When the point defect Ir_In in ordered In₀.₂₅Al₀.₇₅As in P4̄3m, No. 215 (an ordered alloy) is calculated with r²SCAN, the Bader charge on Ir for defect charge state q = +2 is -0.18 e and the Bader charge on Ir for defect charge state q = +1 is -0.19 e.